First-principles data

With SevenNet-l3i5 (machine-learned potential), we obtain for Y$_2$Re$_2$AlSb (No. 38) a G$_{VRH}$ of 39.84 GPa, a Young's modulus (Voigt–Reuss–Hill average) of 108.2 GPa, a ν (Hill average) of 0.358, an isotropic aggregate V$_P$ of 4.452 km/s, a transverse wave speed c$_T$ in a polycrystalline solid of 2.094 km/s and a Debye temperature derived from elastic moduli of 253.2 K.
Calculations on ordered Sn$_{0.5}$Ge$_{0.5}$S (No. 123) with LDA yield a G$_{VRH}$ of 37.84 GPa, a Young's modulus (Voigt–Reuss–Hill average) of 96.07 GPa, an elastic stiffness constant C$_{11}$ of 117.8 GPa, an elastic stiffness constant C$_{12}$ of 75.40 GPa, an elastic stiffness constant C$_{13}$ of 14.44 GPa and an elastic stiffness constant C$_{33}$ of 181.0 GPa.
Calculations on In$_3$P$_2$Sb (No. 119) with PBE yield a G$_{VRH}$ of 25.15 GPa, a Young's modulus (Voigt–Reuss–Hill average) of 64.66 GPa, an elastic stiffness constant C$_{11}$ of 88.51 GPa, an elastic stiffness constant C$_{12}$ of 24.13 GPa, an elastic stiffness constant C$_{13}$ of 38.51 GPa and an elastic stiffness constant C$_{33}$ of 72.21 GPa.
Calculations on ScTiN$_2$ (No. 164) with PET-OMat-S (machine-learned potential) yield a G$_{VRH}$ of 163.8 GPa, a Young's modulus (Voigt–Reuss–Hill average) of 396.2 GPa, a maximum zone-centre vibrational frequency of the computational cell of 631.5 cm-1, an energy relative to the ordered P3m1 structure of 11.34 meV per atom, a ν (Hill average) of 0.210 and an isotropic aggregate V$_P$ of 9.653 km/s.